## Ga2Al3 (Immm), Al_{Ga}^{×} center, 35-atom supercell
DFT (LDA) results
DOS near E_F (about ±0.4 eV): 0.386 states/eV per atom

## Pd6Ge2Si (P-62m), (10-10) surface, 17.4 Å film
DFT (LDA) results
DOS near E_F (about ±0.2 eV): 0.272 states/eV per atom

## AgTaS3 (Cmcm)
DFT (r2SCAN) results
DOS near E_F (about ±0.4 eV): 0.041 states/eV per atom

## InGa3N4 (Cm)
DFT (r2SCAN) results
lattice parameter a: 12.05 angstrom
length of lattice vector b: 3.268 angstrom
cell length c: 11.40 angstrom
ρ: 6.356 g/cc
⟨d_NN⟩: 1.971 angstrom
cell angle beta (conventional cell): 117.8 deg

## Rh, He_{i}^{×} center, 27-atom supercell, referenced to the pure elements
r2SCAN+rVV10 results
defect formation energy: 5.20 eV

## Sn3Si (P-4m2)
SevenNet-l3i5 (machine-learned potential) results
K_0: 43 GPa

## Al8Te2Se3S3 (Cm), sheet, 1 layer
HSE06@PBE results
theoretical E_g^dir: 2.124 eV

## TaNbP2 (Imm2), P_{i}^{×} center, 32-atom supercell
DFT (PBEsol) results
DOS near E_F (about ±0.4 eV): 0.325 states/eV per atom